Computed values

At the optB86b-vdW level, a bilayer of WSiGeN4 (N-Ge-N-W-N-Si-N from the bottom) on WSi2N4 in AbBcBbA CbBaBbC stacking (sites lettered from the bottom, anions in capitals, strained to a common lattice) (remark: not checked against measurements) shows a relative energy with respect to AbBcBbA BaAcAaB stacking of 35.71 meV per unit cell, a vdW gap d_vdW (atomic plane to atomic plane) of 3.043 Å, a change in electrostatic potential from the bottom vacuum to the top vacuum of 520.2 mV, an interlayer shear phonon frequency with the layers treated as rigid of 8.6 cm⁻¹ and a rigid-layer LBM frequency of 24.9 cm⁻¹.